{"formula": "Y3Pt2AgIn3", "sg": "No. 189", "case": "(10-10) surface, 20.0 Å film", "xc": "r2SCAN meta-GGA", "remark": "doubtful", "density of states within about 0.2 eV of the Fermi energy [states/eV per atom]": 0.528}
{"formula": "HfZr2TaSe8", "sg": "P2/m", "xc": "HSE06 hybrid DFT", "density of states within about 0.4 eV of the Fermi energy [states/eV per atom]": 0.244}
{"formula": "Ir3NiSi2", "sg": "P-4m2", "case": "neutral Ir vacancy (site 3 of 3), 24-atom cell, from the pure elements", "xc": "DFT-LDA", "remark": "doubtful: it includes the strain energy of another functional's geometry", "E_f [eV]": 2.14}
{"formula": "TiCu2Al", "sg": "Fm-3m", "case": "Hf substituting for Ti, 1 in 8", "xc": "r2SCAN meta-GGA", "substitutional energy [eV]": 0.00}